Calculations on the band of the antisymmetric deformation of CH3 bonded to N (the higher in wavenumber of 2 such; 2 modes per cell) at the reacting site after the step O-H* + O-Hf(NEtMe)3* → (O)2Hf(NEtMe)2* + HNEtMe (earlier: Hf(NEtMe)4 binds at O-H and loses NEtMe as HNEtMe) on amorphous SiO2 with 4.1 OH/nm² (simulation cell of 1.5 nm²) with PBEsol (remark: not checked against measurements; one small patch, and a learned potential made the glass; the product may have lower forms; rough, from few k-points) yield an infrared intensity (per cell, summed over both in-plane directions) of 37 km/mol.

Calculations on the band of the N-H stretch of hydrogen-bonded NH bonded to two Si (one mode per cell) at the reacting site after the step N-HfCl3* + NH3 → N-HfCl2(NH2)* + HCl (earlier: HfCl4 binds at N-H and loses Cl as HCl) on β-Si3N4(0001) surface terminated with 6.0 NH2 and 6.0 NH per nm² (simulation cell of 1.5 nm²) with r2SCAN+rVV10 (remark: not checked against measurements; the product may have lower forms) yield an infrared intensity (per cell, field normal to the surface) of 40 km/mol.

Calculations on the band of the torsion of SiH2 bonded to Si (mixed with the motion of the slab's own bonds; the lower in wavenumber of 2 such; one mode per cell) at the reacting site after the step Si2H6(g) → Si2H5* + H* (at the two atoms of one dimer (bare Si and bare Ge)) on (2×1) reconstruction of clean Si(001) (simulation cell of 2.4 nm²) with PBEsol (remark: not checked against measurements; the product may have lower forms; less sure, as it couples to atoms that were held) yield an infrared intensity (per cell, field normal to the surface) of 0.1 km/mol.